We ran LAK on r2SCAN geometries on an In atom (with a share of the trapped electrons; neighbours O at 2.09, 2.11 and 2.15 Å; nearest metal In at 2.85 Å; 3.78 Å from the defect) at interstitial H (charge -1; as a hydroxyl; nearest metals Ga at 2.4 Å, In at 2.7 Å, In at 2.7 Å, In at 2.9 Å and In at 3.1 Å) in In-Ga-Zn oxide (amorphous, 4:1:1 metal atomic ratio) (remark: such values missed their lab check, which had only other elements; a learned potential made the glass; metals trap two of the electrons, and in HSE06 such forms are almost never as stable as charge +1; includes a lasting rearrangement of the glass; the sign means little, as η is near 1) and found that its ¹¹⁵In C_Q is -207 MHz and its EFG asymmetry parameter η is 0.85. When an In atom (neighbours O at 2.08, 2.10, 2.14, 2.14 and 2.45 Å; nearest metal Ga at 2.99 Å; 2.11 Å from the defect) at an O vacancy (charge +2; the missing O was bonded to 2 In and 1 Ga; nearest metals In at 2.1 Å, Ga at 2.2 Å, In at 2.5 Å, In at 2.9 Å and In at 3.1 Å) in amorphous In-Ga oxide (In:Ga = 1:2) is calculated with r²SCAN (remark: such values missed their lab check, which had only other elements; a learned potential made the glass; includes a lasting rearrangement of the glass), the ¹¹⁵In C_Q is 353 MHz and the EFG asymmetry parameter η is 0.16. We ran LAK on r2SCAN geometries on an In atom (bonded to 6 O at 2.03 to 2.35 Å) in amorphous InZnO_x (In/Zn = 5/1) (defect-free, melt-quenched sample 6) (remark: such values missed their lab check, which had only other elements; a learned potential made the glass) and found that its ¹¹⁵In C_Q is -246 MHz. When an In atom (bonded to 6 O; 3.87 Å from the defect) at two interstitial H from a split H2 (charge 0; as one H on metal and a hydroxyl; the metals nearest to either H are In at 1.8 Å, Ga at 2.6 Å, In at 2.7 Å, In at 2.7 Å and In at 2.8 Å) in amorphous InGaO_x (In/Ga = 2/1) is calculated with r²SCAN (remark: such values missed their lab check, which had only other elements; a learned potential made the glass), the ¹¹⁵In C_Q is 170 MHz and the EFG asymmetry parameter η is 0.65. We ran LAK on r2SCAN geometries on an In atom (with a share of the trapped electrons; neighbours O at 2.09, 2.15, 2.16 and 2.27 Å; nearest metal In at 2.87 Å; 1.8 Å from the defect) at an O vacancy (charge 0; the missing O was bonded to 3 In and 1 Ga; nearest metals In at 1.8 Å, In at 2.0 Å, Ga at 2.1 Å, In at 2.7 Å and Ga at 3.7 Å) in amorphous InGaO_x (In/Ga = 3/1) (remark: such values missed their lab check, which had only other elements; a learned potential made the glass; it may ionize in a larger cell) and found that its ¹¹⁵In C_Q is 162 MHz and its EFG asymmetry parameter η is 0.85. We ran r²SCAN on an In atom (bonded to 5 O and 1 H; to 5 O without the defect; 1.99 Å from the defect) at an O vacancy holding one H (charge -1; as H on metal; the missing O was bonded to 3 In and 1 Zn; nearest metals In at 2.1 Å, In at 2.1 Å, Zn at 2.2 Å, In at 2.6 Å and Zn at 3.7 Å) in In-Ga-Zn oxide (amorphous, 10:1:1 metal atomic ratio) (remark: such values missed their lab check, which had only other elements; a learned potential made the glass; it may ionize in a larger cell; metals trap two of the electrons, and in HSE06 such forms are almost never as stable as charge +1) and found that its ¹¹⁵In C_Q is -304 MHz and its EFG asymmetry parameter η is 0.14. We ran LAK on r2SCAN geometries on an In atom (bonded to 4 O; 3.41 Å from the defect) at an O vacancy with one H 2.5 Å away (charge -1; as H on metal; the missing O was bonded to 2 In, 1 Ga and 1 Zn; the metals nearest to the vacant site are In at 1.6 Å, Ga at 1.7 Å, Zn at 2.3 Å, In at 2.6 Å and In at 3.5 Å) in amorphous In-Ga-Zn oxide (In:Ga:Zn = 2:3:1) (remark: such values missed their lab check, which had only other elements; a learned potential made the glass; metals trap two of the electrons, and in HSE06 such forms are almost never as stable as charge +1; the sign means little, as η is near 1) and found that its ¹¹⁵In C_Q is 196 MHz. We ran r²SCAN on an In atom (bonded to 6 O; 2.62 Å from the defect) at an O vacancy (charge +2; the missing O was bonded to 4 In; nearest metals In at 2.1 Å, In at 2.3 Å, In at 2.5 Å, In at 2.6 Å and In at 3.3 Å) in amorphous In-Zn oxide (In:Zn = 2:1) (remark: such values missed their lab check, which had only other elements; a learned potential made the glass) and found that its ¹¹⁵In C_Q is -211 MHz and its EFG asymmetry parameter η is 0.75. We ran r²SCAN on an In atom (bonded to 5 O and 1 H; to 5 O without the defect; 2.00 Å from the defect) at an O vacancy with one H 3.9 Å away (charge -1; as H on metal; the missing O was bonded to 2 In and 1 Zn; the metals nearest to the vacant site are Ga at 1.1 Å, Zn at 1.8 Å, Zn at 2.0 Å, In at 3.3 Å and Zn at 3.4 Å) in amorphous In-Ga-Zn oxide (In:Ga:Zn = 3:1:1) (remark: such values missed their lab check, which had only other elements; a learned potential made the glass; it may ionize in a larger cell; metals trap two of the electrons, and in HSE06 such forms are almost never as stable as charge +1; the sign means little, as η is near 1) and found that its ¹¹⁵In C_Q is -133 MHz and its EFG asymmetry parameter η is 0.97. When an In atom (bonded to 5 O and 1 H; to 6 O without the defect; 2.40 Å from the defect) at interstitial H (charge -1; as H on metal; nearest metals In at 2.1 Å, In at 2.2 Å, In at 2.4 Å, In at 2.5 Å and In at 3.2 Å) in In₂O₃ (amorphous) is calculated with r²SCAN (remark: such values missed their lab check, which had only other elements; a learned potential made the glass; usually not the lowest form at this charge; includes a lasting rearrangement of the glass), the ¹¹⁵In C_Q is 144 MHz and the EFG asymmetry parameter η is 0.42. When an In atom (bonded to 6 O; 2.90 Å from the defect) at an O vacancy with one H 2.4 Å away (charge -1; as H on metal; the missing O was bonded to 1 In and 2 Ga; the metals nearest to the vacant site are Ga at 1.3 Å, In at 1.9 Å, Ga at 2.2 Å, Ga at 3.6 Å and In at 3.6 Å) in amorphous In-Ga oxide (In:Ga = 1:1) is calculated with HSE06 on r2SCAN geometries (remark: such values missed their lab check, which had only other elements; a learned potential made the glass; metals trap two of the electrons, and in HSE06 such forms are almost never as stable as charge +1), the ¹¹⁵In C_Q is 199 MHz. When an In atom (bonded to 6 O; 3.05 Å from the defect) at interstitial H (charge -1; as a hydroxyl; nearest metals Ga at 2.2 Å, Zn at 2.3 Å, In at 2.4 Å, In at 3.0 Å and In at 3.0 Å) in In-Ga-Zn oxide (amorphous, 2:1:1 metal atomic ratio) is calculated with HSE06 on r2SCAN geometries (remark: such values missed their lab check, which had only other elements; a learned potential made the glass; it may ionize in a larger cell; metals trap two of the electrons, and in HSE06 such forms are almost never as stable as charge +1), the ¹¹⁵In C_Q is -149 MHz. When an In atom (bonded to 6 O; 3.80 Å from the defect) at an O vacancy holding one H (charge +1; as H on metal; the missing O was bonded to 1 In, 1 Ga and 1 Zn; nearest metals Ga at 1.7 Å, In at 2.0 Å, Zn at 3.2 Å, Ga at 3.2 Å and In at 3.7 Å) in In-Ga-Zn oxide (amorphous, 3:2:1 metal atomic ratio) is calculated with LAK on r2SCAN geometries (remark: such values missed their lab check, which had only other elements; a learned potential made the glass; includes a lasting rearrangement of the glass), the ¹¹⁵In C_Q is 111 MHz. We ran r²SCAN on an In atom (bonded to 5 O; to 6 O without the defect; 3.42 Å from the defect) at an O vacancy with two H 4.3 Å away (charge 0; as two H on metals; the missing O was bonded to 4 In; the metals nearest to the vacant site are In at 2.2 Å, In at 2.7 Å, In at 2.7 Å, In at 2.9 Å and Zn at 3.0 Å) in amorphous InZnO_x (In/Zn = 1/2) (remark: such values missed their lab check, which had only other elements; a learned potential made the glass; includes a lasting rearrangement of the glass) and found that its ¹¹⁵In C_Q is 261 MHz and its EFG asymmetry parameter η is 0.24. We ran r2SCAN with semicore states on an In atom (bonded to 6 O at 2.13 to 2.26 Å) in amorphous In-Zn oxide (In:Zn = 1:3) (defect-free, quenched sample 5) (remark: such values missed their lab check, which had only other elements; a learned potential made the glass) and found that its ¹¹⁵In C_Q is -160 MHz.